First-principles data

| crystal | symmetry | method | remark | RPA reaction energy for release of solid S [eV per S atom] |
|---|---|---|---|---|
| HfCuCsS3 | P21/m | the RPA on a reaction (on r2SCAN's orbitals, with some energies from r2SCAN) | with the correction of another form of a product | 1.68 |